Calculated properties

bixbyite In<sub>2</sub>O<sub>3</sub> (Ia-3), potassium replacing indium (KIn), indium site of S<sub>6</sub> point symmetry, defect with charge -2 e by HSE06 => radial distance R of the 6 nearest O atoms from K 2.51 Å, K–O bond-stretching stiffness for each of the 6 O atoms closest to K 2.5 eV/Å²